Calculated properties

When a recoiling O atom in HfO2 (monoclinic baddeleyite structure, axes a < b < c, β = 99°, bonded to 4 Hf, 192-atom cell at 0 K, kicked along [1 0.58 -0.25], 31° from pointing at a bonded neighbour, on a line that passes 1.0 Å from the O atom 2.8 Å ahead, one trajectory after a recoil of 35.7 eV) is calculated with r2SCAN molecular dynamics, the potential energy over the perfect crystal's (at 2.71 fs) is 2.46 eV, the potential energy over the perfect crystal's (at 3.8 fs) is 5.39 eV, the potential energy over the perfect crystal's (at 5.49 fs) is 12.00 eV, the potential energy over the perfect crystal's (at 8.7 fs) is 15.57 eV, the potential energy over the perfect crystal's (at 12.39 fs) is 13.14 eV and the potential energy over the perfect crystal's (at 18.52 fs) is 19.00 eV.
We ran ωB97M-V/C-PCM//B3LYP-D4 on the reaction of aqueous HF with Si(SiH3)3-H (a cluster model of silicon) that breaks the Si-H bond (2 extra explicit H2O, [etchant] = 1 M, associative pathway) (remark: this method missed its lab check) and found that its Gibbs energy barrier at 25 °C (largest rise from the reactants or any minimum reached first) is 148.1 kJ/mol and its log10 of the Eyring rate per bond in s⁻¹ (25 °C, 1 mol/L of etchant) is -13.2.
We ran HSE06 on interstitial H in amorphous In-Si-O with an In/Si atomic ratio of 14/1 (site average) (remark: a learned potential made the glass; not checked against measurements; in r2SCAN it would probably ionise first at some sites) and found that its lowest single-hop barrier (charge -1, H moves among the metals) is 0.82 eV.
We ran HSE06 on r2SCAN geometries on an O atom (bonded to 2 In and 1 Zn; 3.55 Å from the defect) at an O vacancy with one H 4.1 Å away (charge -1; as H on metal; the missing O was bonded to 2 In and 2 Zn; the metals nearest to the vacant site are Zn at 1.6 Å, In at 1.8 Å, In at 2.5 Å, In at 3.1 Å and Zn at 3.3 Å) in amorphous In-Zn oxide (In:Zn = 1:1) (remark: such values missed their lab check; a learned potential made the glass; metals trap two of the electrons, and in HSE06 such forms are almost never as stable as charge +1) and found that its quadrupole coupling C_Q of ¹⁷O is 4.61 MHz.